First-principles data

| compound | space group | system | functional | remark | result |
|---|---|---|---|---|---|
| ordered Mg₀.₂₅Cd₀.₂₅Zn₀.₅O | Pmm2, No. 25 | under biaxial strain of -3% in the (100) plane | HSE06@PBE | - | calculated band gap E_g 2.51 eV |
| CoRhRu | P3m1, No. 156 | - | DFT (PBEsol) | - | magnetic moment 0.46 μB/atom |
| GeS₄Se₄Sn₂Ti | C2, No. 5 | - | r2SCAN meta-GGA | - | mean atomic volume 28.6 Å³ per atom |
| MoS₄Ti | P6̄m2, No. 187 | under biaxial strain of +3% in the (0001) plane | GFN1-xTB (tight binding) | doubtful: it relaxed to a cell whose proportions differ from the given one's by over 8% | mean atomic volume 18.5 Å³ per atom |
| GaSbPAs | R3m | - | MACE-MPA-0 (machine-learned potential) | - | lowest ω_opt(Γ) (< 0 if imaginary) 22.00 cm^-1 |
| GaBP2 | R3m | - | DFT (PBEsol) | - | isotropic shear modulus μ (Hill approximation) 80.40 GPa; isotropic Young's modulus in the Voigt–Reuss–Hill (VRH) scheme 194.4 GPa; single-crystal elastic constant C11 211.7 GPa; single-crystal elastic constant C12 51.49 GPa; single-crystal elastic constant C13 50.57 GPa |
| YInN2 | R-3m | - | HSE06 hybrid DFT | - | calculated band gap E_g 2.70 eV |
| Rb2AgInCl6 double perovskite | Fm-3m | - | DFT (PBEsol) | - | theoretical density 3.689 g cm⁻³; average distance from each atom to its closest neighbor 2.754 Å; lattice parameter a 10.30 Å; Rb-site bond length averaged over the 12 nearest neighbours 3.641 Å |